Computed values

B1 NaI, under 1 GPa by PBE -> directionally averaged hole effective mass (harmonic mean) 0.762 m0
CsHgF₃ (Pm3̄m), in the unit cell of CsCdF₃ by r2SCAN (remark: doubtful) -> directionally averaged hole effective mass (harmonic mean) 0.809 m0
ordered Mg₀.₅Zn₀.₅O (R3m) by LDA (remark: doubtful) -> directionally averaged hole effective mass (harmonic mean) 0.743 m0
NaCl-type CaSe, under 6 GPa by optB88-vdW -> directionally averaged hole effective mass (harmonic mean) 0.375 m0